Computed values

zinc-blende InAs, Ge substituting for As, defect charge of -1 by DFT-PBEsol (remark: the host's gap nearly or wholly closes in this functional) → longitudinal force constant Φ$_L$(Ge–In) for the 4 In atoms nearest to Ge 6.5 eV/Å²